DFT results

- wurtzite AlN, gallium–zinc defect pair (Ga_{Al}–Zn_{Al}), charge +1, spin 1, about Cs symmetry, nucleus: Al with 4 N at 1.87 to 1.91 Å, 1.91 Å from the atom with the most spin: HSE (remark: the isotropic part lacks core polarization) smallest-magnitude principal component of A(²⁷Al) -10.1 MHz, intermediate-magnitude principal component of A(²⁷Al) -11.9 MHz, largest-magnitude principal value of the ²⁷Al hyperfine tensor -12.1 MHz
- a 4-layer stack of WSi2N4 in AbBcBbA CaAbAaC AbBcBbA BcCaCcB stacking, sites lettered from the bottom, anions in capitals: optB86b-vdW (remark: not checked against measurements) Δz between the facing atomic planes of layers 1 and 2 (bottom layer = 1) 2.988 Å, Δz between the facing atomic planes of layers 2 and 3 (bottom layer = 1) 2.989 Å, Δz between the facing atomic planes of layers 3 and 4 (bottom layer = 1) 2.988 Å
- single Mo adatom at a B step (with a triangular microfacet) of fcc Co(111): transition-state theory on r2SCAN+rVV10 with RPBE's prefactor (remark: this method missed its lab check on barriers; the adatom is metastable, as it's lower once it enters or rearranges the surface; functionals disagree on its spin; the prefactor is assumed, and may be tenfold off; only a scale, as the barrier is under 3 kT) Γex per path for step descent at 250 °C 1.7e+11 s⁻¹, Γex per path for step descent at 400 °C 3.3e+11 s⁻¹
- Cu [Fm3̄m], free-standing (100) slab, 1.07 nm thick,, slab of 6 atomic layers, ordered N adlayer (7.8 atoms/nm²) on the top surface: PBEsol on rescaled r2SCAN geometries (remark: this method missed its lab check on elements' work functions) (Φ_top + Φ_bottom)/2 4.71 eV
- insertion channel of the gas-phase SiCl₂ + SiH(CH₃)₃ reaction leading to CH₃Si(CH₃)₂SiHCl₂: PBE0-D3(BJ)//ωB97X-D3(BJ) enthalpy of reaction at 298 K -160.3 kJ mol⁻¹
- non-crystalline Ga-Zn oxide of metal composition Ga:Zn = 1:5, O atom (bonded to 1 Ga and 3 Zn; 2.44 Å from the defect) at an O vacancy holding one H (charge -1; as H on metal; the missing O was bonded to 5 Zn; nearest metals Zn at 2.0 Å, Zn at 2.0 Å, Zn at 2.2 Å, Zn at 2.4 Å and Zn at 2.5 Å): r²SCAN (remark: such values missed their lab check; a learned potential made the glass; it may ionize in a larger cell; metals trap two of the electrons, and in HSE06 such forms are almost never as stable as charge +1) ¹⁷O NMR quadrupolar coupling parameter C_Q -3.35 MHz, quadrupolar asymmetry 0.15
- amorphous In-Ga-Zn oxide (In:Ga:Zn = 1:1:4), O atom (bonded to 1 Ga and 3 Zn; to 1 Ga and 2 Zn without the defect; 2.69 Å from the defect) at interstitial H (charge -1; as H on metal; nearest metals Zn at 1.9 Å, In at 1.9 Å, Zn at 2.2 Å, Zn at 2.5 Å and Zn at 3.2 Å): LAK on r2SCAN geometries (remark: such values missed their lab check; a learned potential made the glass; usually not the lowest form at this charge; includes a lasting rearrangement of the glass) ¹⁷O NMR quadrupolar coupling parameter C_Q 3.45 MHz
- polar o-phase (Pca21) HfO₂ (100) film with 6 layers of metal ions and vacuum on both sides, polarization along c, NH substituted for O on both surfaces, 1 per surface per 25 Å² cell: PBEsol on r2SCAN+rVV10 geometries (remark: not checked against measurements; the bare film is only metastable) energy per O-to-NH exchange on the clean film by reaction with NH₃ and loss of H₂O (products minus reactants) 0.961 eV
- reaction Mo(CH2CHCH2)Cp(CO)2* → Mo(CH2CHCH2)Cp(CO)* + CO* on Mo(110) precovered with 4.6 NH per nm², A = 1.75 nm²: harmonic transition-state theory on r2SCAN+rVV10//rev-vdW-DF2 (remark: the same calculation in rev-vdW-DF2 missed its lab check on clean surfaces' barriers; the barrier may be too high, as the path starts above the reactants' lowest state; may be too fast, as any rise to the separated fragments isn't counted) log10(kf/s⁻¹) at 200 °C 5.1, log10(kf/s⁻¹) at 300 °C 6.5, log10(kf/s⁻¹) at 400 °C 7.5, log10 of the unblocked reaction probability per gas-surface encounter at 300 °C (no blocking by the layer) 0.0
- hexagonal La₂O₃, aluminum–strontium defect pair (Al_{La}–Sr_{La}), charge 0, spin 1/2, about C1 symmetry, nucleus: O with 4 La at 2.38 to 2.47 Å, 2.91 Å from the atom with the most spin: DD-PBE0 on HSE06 geometries (remark: a lower, rearranged state exists) isotropic hyperfine interaction with the oxygen-17 nucleus -3.96 MHz, anisotropic part b of the ¹⁷O hyperfine interaction (A∥ = a_iso + 2b) -5.74 MHz, ¹⁷O nuclear quadrupole coupling e²Qq/h -0.89 MHz, Voronoi atomic spin population ρ 0.032 electrons
- non-crystalline InGaZnO₄, Zn atom (bonded to 4 O; to 5 O without the defect; 3.42 Å from the defect) at an O vacancy holding two H (charge 0; as one H on metal and a hydroxyl; the missing O was bonded to 3 In; nearest metals In at 2.0 Å, In at 2.2 Å, In at 2.3 Å, Zn at 3.0 Å and In at 3.2 Å): LAK on r2SCAN geometries (remark: such values missed their lab check; a learned potential made the glass; includes a lasting rearrangement of the glass) ⁶⁷Zn quadrupole coupling constant (C_Q) -32.7 MHz
- (0001) surface of fluorinated α-Al₂O₃, 10.2 F atoms/nm², ligand transfer F* + AlCl(CH3)2 → CH3* + AlFCl(CH3), which hands CH3 to a top Al atom (originally bonded to 2 O and 2 F; already with 1 CH3 in place of as many F), cell area 1.37 nm²: HSE06-D3(BJ)//r2SCAN+rVV10 (remark: r2SCAN+rVV10 missed its lab check on barriers; a higher saddle may lie on the way; a lower path may exist; the saddle may be that of another motion; the starting surface has a lower form) ΔE‡ relative to the adsorbed state 2.13 eV, ΔETS (relative to the separated reactants) 0.42 eV, backward barrier from the adsorbed product state 0.76 eV
- RhCl(CO)₂ on the (211) surface of rhodium precovered with 7.5 CO species per nm², A = 1.07 nm²: rev-vdW-DF2 (remark: this method missed its lab check on clean surfaces) adsorption energy E_ads (negative = bound) -3.49 eV
- rutile TiO₂ [P4₂/mnm], platinum dopant on a titanium site, charge +2, spin 1, about C1 symmetry, nucleus: O with 3 Ti at 1.91 to 2.00 Å, 2.77 Å from the atom with the most spin, mean of 2 alike: HSE (remark: the sign means little, as η is near 1) ¹⁷O nuclear quadrupole coupling e²Qq/h 1.46 MHz, η_EFG 0.90
- C_2O≡Si• center near the SiO₂/3C-SiC(001) interface, 0.8 Å into the 3C-SiC from interface 1, total charge 0, reaction: Si• + HF → Si-F + H: LC-ωPBE (remark: one path at one site in one model; the released atom ends up bonded, not free; not checked against measurements) Ea,fwd 1.56 eV
- non-crystalline In-Ga oxide of metal composition In:Ga = 1:2, O atom (neighbours Ga at 1.88 Å (which has 4 O), Ga at 1.93 Å (4 O), In at 2.12 Å (6 O); 2.1 Å from the defect) at an O vacancy (charge +2; the missing O was bonded to 3 In and 1 Ga; nearest metals Ga at 2.3 Å, In at 2.3 Å, In at 2.4 Å, In at 2.7 Å and Ga at 2.9 Å): r2SCAN ΔSCF (remark: not checked against measurements; a learned potential made the glass; without the cell's charged background, about 0.2 eV higher per unit of positive charge) O 1s core-level binding energy shift relative to the O average in the defect-free film 0.60 eV